Relaxed structures from a DFT study of the gas-phase insertion AlH(CH3)2 + SiHCl → AlH(SiHClCH3)(CH3)

They can include metastable forms and fragments. Learned potentials proposed many of the starting structures.

A free molecule (1 Al, 2 C, 1 Cl, 8 H and 1 Si atoms, singlet), relaxed in ωB97X-D3(BJ):
13
pbc="F F F"
Al -1.265 -0.745 -0.644
C 0.117 -1.966 -1.276
H -0.138 -3.014 -1.045
H 1.1 -1.752 -0.826
H 0.232 -1.895 -2.371
C 1.179 1.749 0.865
H 1.885 0.939 0.625
H 1.31 2.034 1.92
H 1.434 2.621 0.241
Si -0.578 1.227 0.511
H -1.504 2.261 1.046
Cl -0.952 -0.505 1.832
H -2.818 -0.953 -0.878
